Computed values

We ran ωB97X-D3(BJ) on the TS of the protolysis SiH(CH3)3(g) + HCl(g) → SiHCl(CH3)2(g) + CH4(g) (reaction path with spin multiplicity 1) and found that its magnitude of the imaginary frequency is 451 cm-1, its Si-H distance (additional bond between the two reactants) is 1.83 Å, its Si-H Mayer bond order (additional bond between the two reactants) is 0.17 and its total Hirshfeld charge on the first reactant's atoms is 0.31 e. When the transition state of the gas-phase reaction CoCp(CO)2 + Si(OH)(NH2)3 → Co(OSi(NH2)3)(CO)2 + CpH (singlet path; second reactant: a molecular model of a silanol on nitride; surface modeled: silicon nitride) is calculated with ωB97X-D3(BJ) (remark: another of the model's groups binds in the highest saddle, which may lie too low), the magnitude of the imaginary frequency is 1360 cm-1, the Co-N distance (additional bond between the two reactants) is 2.02 Å, the Co-N Mayer bond order (additional bond between the two reactants) is 0.53 and the total Hirshfeld charge on the first reactant's atoms is -0.17 e. When the transition state of the gas-phase abstraction Ru(C6H6)(chd) + NH2 → Ru(cyclo[CH2CHCHCHCHCH])(C6H6) + NH3 (doublet path; chd: 1,3-cyclohexadiene) is calculated with ωB97X-D3(BJ), the magnitude of the imaginary frequency is 1366 cm-1, the total Hirshfeld charge on the first reactant's atoms is 0.07 e and the net spin population on the first reactant's atoms is 0.42. When the gas-phase transition state leading from RhCl(CO)2 and NH3 to the oxidative-addition product RhH(NH2)Cl(CO)2 (reaction path with spin multiplicity 1) is calculated with ωB97X-D3(BJ), the magnitude of the imaginary frequency is 870 cm-1 and the total Hirshfeld charge on the first reactant's atoms is 0.08 e. When the transition state of the gas-phase reaction Mo(cyclo[CH2CHCHCHCHCHCH])(CO)2 + Si(OH)2(OSiH3)2 → MoH(cyclo[CH2CHCHCHCHCHCH])(OSi(OH)(OSiH3)2)(CO)2 (singlet path; second reactant: a molecular model of a geminal silanol; surface modeled: silica) is calculated with ωB97X-D3(BJ), the magnitude of the imaginary frequency is 1154 cm-1, the C-H distance (additional bond between the two reactants) is 1.79 Å, the C-H Mayer bond order (additional bond between the two reactants) is 0.13 and the total Hirshfeld charge on the first reactant's atoms is 0.26 e. We ran ωB97X-D3(BJ) on the gas-phase transition state leading from CuCl and SiH2Cl2 to the oxidative-addition product Cu(SiH2Cl)Cl2 (on the triplet surface) and found that its magnitude of the imaginary frequency is 97 cm-1, its total Hirshfeld charge on the first reactant's atoms is 0.10 e and its net spin population on the first reactant's atoms is 1.46. We ran ωB97X-D3(BJ) on the first-order saddle point along the gas-phase abstraction path from GeCl4 + CH3 to GeCl3 + CH3Cl (via the spin-doublet route) and found that its magnitude of the imaginary frequency is 484 cm-1, its total Hirshfeld charge on the first reactant's atoms is -0.11 e and its net spin population on the first reactant's atoms is 0.54. When the transition state of the gas-phase reaction MoO2Br2 + Si(OH)(CH3)(OSiH3)2 → MoO(OSi(CH3)(OSiH3)2)(OH)Br2 (singlet path; second reactant: a molecular model of a silanol beside a methyl; surface modeled: a low-k organosilicate) is calculated with ωB97X-D3(BJ), the magnitude of the imaginary frequency is 1352 cm-1 and the total Hirshfeld charge on the first reactant's atoms is 0.07 e. We ran ωB97X-D3(BJ) on the gas-phase TS connecting the reactants SiCl3(CH2CH2CH3) and cyclo[OSiH2OSiH2OSiH2] with the product SiCl2(CH2CH2CH3)(OSiH2OSiH2OSiH2Cl) (singlet path; second reactant: a molecular model of a siloxane ring of three Si; surface modeled: silica) and found that its magnitude of the imaginary frequency is 147 cm-1 and its total Hirshfeld charge on the first reactant's atoms is 0.03 e. We ran ωB97X-D3(BJ) on the transition state of the gas-phase reaction MoOCl4 + Si(NH2)(OSiH3)3 → MoO(NHSi(OSiH3)3)Cl3 + HCl (singlet path; second reactant: a molecular model of an amino group on oxide; surface modeled: silicon oxynitride) and found that its magnitude of the imaginary frequency is 526 cm-1 and its total Hirshfeld charge on the first reactant's atoms is 0.10 e. We ran ωB97X-D3(BJ) on the gas-phase TS connecting the reactants SiCl(CH3)3 and cyclo[OSiH2OSiH2OSiH2OSiH2] with the product Si(CH3)3(OSiH2OSiH2OSiH2OSiH2Cl) (singlet path; second reactant: a molecular model of a siloxane ring of four Si; surface modeled: silica) and found that its magnitude of the imaginary frequency is 102 cm-1 and its total Hirshfeld charge on the first reactant's atoms is -0.08 e. When the transition state of the gas-phase oxidative addition RhCl(CO)2 + HI → RhHClI(CO)2 (singlet path) is calculated with ωB97X-D3(BJ), the magnitude of the imaginary frequency is 400 cm-1 and the total Hirshfeld charge on the first reactant's atoms is -0.18 e. When the transition state of the gas-phase reaction Si(OCH3)3(CH2CH2CH3) + Si(OH)3(Si(OH)3) → Si(OCH3)2(Si(OH)3)(CH2CH2CH3) + Si(OH)3(OCH3) (singlet path; second reactant: a molecular model of an oxygen vacancy, which is an Si-Si bond; surface modeled: silica) is calculated with ωB97X-D3(BJ), the magnitude of the imaginary frequency is 141 cm-1, the Si-Si distance (additional bond between the two reactants) is 3.00 Å, the Si-Si Mayer bond order (additional bond between the two reactants) is 0.14 and the total Hirshfeld charge on the first reactant's atoms is 0.22 e. When the transition state of the gas-phase protolysis MoH2Cp2 + HCOOH → MoH(HCOO)Cp2 + H2 (reaction path with spin multiplicity 1) is calculated with ωB97X-D3(BJ), the magnitude of the imaginary frequency is 537 cm-1, the Mo-H distance (additional bond between the two reactants) is 2.43 Å, the Mo-H Mayer bond order (additional bond between the two reactants) is 0.16 and the total Hirshfeld charge on the first reactant's atoms is 0.57 e. When the first-order saddle point on the gas-phase ligand-exchange pathway from RhCl(CO)2 + Si2H6 to RhH(CO)2 + SiH3SiH2Cl (2-step reaction in the singlet state, step 2) is calculated with ωB97X-D3(BJ), the magnitude of the imaginary frequency is 80 cm-1, the Rh-Si distance (additional bond between the two reactants) is 2.53 Å, the Rh-Si Mayer bond order (additional bond between the two reactants) is 0.45 and the total Hirshfeld charge on the first reactant's atoms is 0.08 e. We ran ωB97X-D3(BJ) on the TS of the protolysis SiH3N(CH3)2(g) + CH3OH(g) → SiH3OCH3(g) + HN(CH3)2(g) (reaction path with spin multiplicity 1) and found that its magnitude of the imaginary frequency is 1136 cm-1 and its total Hirshfeld charge on the first reactant's atoms is 0.08 e. We ran ωB97X-D3(BJ) on the transition state of the gas-phase protolysis MoO2Cl2 + H2O2 → MoO2(OOH)Cl + HCl (singlet path) and found that its magnitude of the imaginary frequency is 702 cm-1 and its total Hirshfeld charge on the first reactant's atoms is -0.07 e. We ran ωB97X-D3(BJ) on the transition state of the gas-phase abstraction Ru(C6H6)(chd) + OH → Ru(cyclo[CH2CHCHCHCHCH])(C6H6) + H2O (doublet path; chd: 1,3-cyclohexadiene) and found that its magnitude of the imaginary frequency is 1632 cm-1, its Ru-O distance (additional bond between the two reactants) is 2.12 Å, its Ru-O Mayer bond order (additional bond between the two reactants) is 0.46, its total Hirshfeld charge on the first reactant's atoms is 0.16 e and its net spin population on the first reactant's atoms is 0.93. We ran ωB97X-D3(BJ) on the transition state of the gas-phase oxidative addition Ir(EtCp) + NH3 → IrH(EtCp)(NH2) (on the triplet surface) and found that its magnitude of the imaginary frequency is 1319 cm-1, its total Hirshfeld charge on the first reactant's atoms is -0.06 e and its net spin population on the first reactant's atoms is 1.62. When the transition state of the gas-phase protolysis Ru(EtCp)2 + HCOOH → Ru(EtCp)(HCOO) + EtCpH (singlet path; EtCpH: 1-ethylcyclopentadiene) is calculated with ωB97X-D3(BJ), the magnitude of the imaginary frequency is 327 cm-1 and the total Hirshfeld charge on the first reactant's atoms is 0.56 e. When the first-order saddle point on the gas-phase ligand-exchange pathway from TiI4 + Zn(C2H5)2 to Ti(C2H5)I3 + Zn(C2H5)I (reaction path with spin multiplicity 1) is calculated with ωB97X-D3(BJ), the magnitude of the imaginary frequency is 59 cm-1 and the total Hirshfeld charge on the first reactant's atoms is 0.14 e. When the transition state of the gas-phase protolysis CoCp2 + HI → CoCpI + CpH (quartet path) is calculated with ωB97X-D3(BJ), the magnitude of the imaginary frequency is 84 cm-1, the total Hirshfeld charge on the first reactant's atoms is -0.01 e and the net spin population on the first reactant's atoms is 2.96. When the transition state of the gas-phase addition MoO2Br2 + CH3OH → MoO(CH3O)(OH)Br2 (singlet path) is calculated with ωB97X-D3(BJ), the magnitude of the imaginary frequency is 1368 cm-1 and the total Hirshfeld charge on the first reactant's atoms is -0.02 e. When the transition state of the gas-phase protolysis Mo(N(CH3)2)4 + CH3OH → Mo(N(CH3)2)3(CH3O) + HN(CH3)2 (singlet path) is calculated with ωB97X-D3(BJ), the magnitude of the imaginary frequency is 880 cm-1 and the total Hirshfeld charge on the first reactant's atoms is 0.15 e.